[PET-OMat-S (machine-learned potential)] Pd5VSi (P4/mmm): average volume per atom = 15.1 Å³ per atom
[PET-OMAD-S (machine-learned potential)] AlZr3S (Cmcm) (remark: doubtful: it relaxed to a cell whose proportions differ from the given one's by over 8%): Voigt–Reuss–Hill shear modulus = 48.13 GPa, VRH-averaged elastic modulus E = 125.9 GPa, Poisson's ratio (Voigt–Reuss–Hill average) = 0.308, isotropic aggregate V_P = 5.550 km s⁻¹, transverse elastic wave velocity in the polycrystal = 2.921 km s⁻¹, θ_D from the mean sound velocity = 360.7 K
[PBE+U] Gd2ZnBi2 (Ibam): maximum local spin moment = 6.980 μ_B
[DFT (PBEsol)] TiMo3N4 (P2/m), +4.5% biaxial strain in the (001) plane: density of states within about 0.2 eV of the Fermi energy = 0.489 states/eV per atom, E_strain = 75.91 meV per atom, average in-plane stress (tensile positive) = 25.75 GPa